First-principles data

Ge(100)-(2×1) slab with one OH at the same end of every dimer in a row and one H at the opposite end, surface Ge atom (bonded to O and 2 Ge, and to F of the adsorbate; 1.5 Å below the adsorbate-free surface's top heavy atom) beside reacted NF3 (split into F2N (on Ge) and F (on Ge)), adsorbed at an areal density of 0.78/nm² by r2SCAN+rVV10 (remark: other products may be lower) => d_Ge-O 1.82 Å, shortest Ge-Ge bond distance 2.45 Å, longest Ge–Ge bond 2.46 Å, Ge–F(ads) bond length 1.76 Å